formula & space group & functional & E$_f$ [eV/atom] & experiment \\
\hline
CdAs$_2$ (cadmium diarsenide) & I4$_1$22, no. 98 & r²SCAN & -0.1 & formation enthalpy -17.5 kJ/mol (tetragonal, 298 K) \\
Nb2Mn3Co & P63/mmc & r²SCAN & -0.1 & - \\
CTeY$_2$ & R-3m, no. 166 & r²SCAN & -1.1 & - \\
LiCdVF6 & P-31c & HSE06 & -3.0 & - \\
ordered Ge$_{0.5}$Si$_{0.5}$O$_2$ & P3$_1$21, no. 152 & r²SCAN & -2.4 & - \\
CeCrN2 & P21/c & r²SCAN & -1.3 & - \\
Hg$_5$Sr & C2/m, no. 12 & r²SCAN & -0.3 & - \\
GeS$_2$ (germanium disulphide) & Ibam, no. 72 & rev-vdW-DF2 & -0.3 & GeS2 (phase not stated): formation enthalpy -125.4 kJ/mol (298 K) \\
CuFeO$_3$ & R-3, no. 148 & HSEsol & -1.1 & - \\
Pd$_4$Sb$_4$Zr$_3$ & P-43m, no. 215 & r²SCAN & -0.8 & - \\
FeMg$_3$O$_4$ & I4/mcm, no. 140 & r2SCAN+U & -2.6 & - \\
NaMn7O12 & Im-3 & r²SCAN & -2.1 & - \\
PbS (lead monosulfide) & Cmcm, no. 63 & r2SCAN+rVV10 & -0.7 & PbS (galena, Fm-3m): formation enthalpy -24 kcal/mol (298 K) \\
Fe$_2$Ir$_3$ & I4/mmm, no. 139 & r²SCAN & -0.1 & - \\
Br$_3$Ca$_3$P & Pm-3m, no. 221 & r2SCAN+rVV10 & -2.0 & - \\
Zr3NbSe8 & R-3m & r2SCAN+rVV10 & -1.4 & - \\
Lu2Rh3Al9 & Cmcm & r²SCAN & -0.9 & - \\
GaNiO$_3$ & P-1, no. 2 & r2SCAN+U & -1.5 & - \\
MgB9N & R-3m & r²SCAN & -0.4 & - \\
tetragonal diplatinum silicide & - & r²SCAN & -0.8 & formation enthalpy -213.4 kJ/mol, or -0.73719 eV/atom \\
C$_2$O$_6$Rb$_2$Sr & R-3m, no. 166 & r²SCAN & -2.1 & - \\
cryolite-type potassium hexafluoroyttrate & P2$_1$/c, no. 14 & r²SCAN & -3.6 & - \\
AgCuIn$_2$S$_8$Sn$_2$ & Imm2, no. 44 & r²SCAN & -0.6 & - \\
D019 Ir$_3$W & P6$_3$/mmc, no. 194 & r2SCAN+rVV10 & -0.4 & - \\